Simulation summary

crystal, system, theory, remark, electronic free energy relative to its polar form with 10×10¹³ holes per cm² [meV per 10-atom cell], electronic free energy relative to its polar form with 3×10¹³ holes per cm² [meV per 10-atom cell], electronic free energy relative to its polar form with 1×10¹³ holes per cm² [meV per 10-atom cell], electronic free energy relative to its polar form with no carriers [meV per 10-atom cell], electronic free energy relative to its polar form with 1×10¹³ electrons per cm² [meV per 10-atom cell], electronic free energy relative to its polar form with 3×10¹³ electrons per cm² [meV per 10-atom cell]
CuInP2S6-type monolayer of AgBiP2Se6 at the transition state of uniform polarization reversal, "the polar form is taken with its dipole pointing up, doped by two symmetric gates, carriers at 300 K, atoms held fixed", r2SCAN+rVV10, not checked against measurements, -10.47, -2.27, -0.01, 1.1, 0.94, 0.65